r²SCAN gives half-Heusler RuVSb (F-43m) a distance to the next valence band of 0.00 eV. r2SCAN+rVV10 predicts that Na2TlHoI6 (R3) has a distance to the next valence band of 0.39 eV. r²SCAN gives LiInC2O6 (R-3) a distance to the next valence band of 0.01 eV. r²SCAN gives NpTl3Cs2O6 (C2/m) a distance to the next valence band of 0.38 eV. r²SCAN gives CsYZnO3 (Cmcm) a distance to the next valence band of 0.00 eV. r²SCAN predicts that AgLaOSe (P4/nmm) has a distance to the next valence band of 0.00 eV. r2SCAN+rVV10 predicts that SnCdNaKS4 (I-4) has a distance to the next valence band of 0.41 eV. r²SCAN gives InKRb2H6 (Fm-3m) a distance to the next valence band of 0.00 eV. r2SCAN+rVV10 predicts that SeBr3Cl (Pmn21) has a distance to the next valence band of 0.00 eV. r²SCAN gives BaMg3GeN4 (Cm) a distance to the next valence band of 0.05 eV. r2SCAN+rVV10 gives Sr4BiSbBr2 (P2/m) a distance to the next valence band of 0.01 eV. r²SCAN gives PaCa2Na3O6 (C2/m) a distance to the next valence band of 0.00 eV.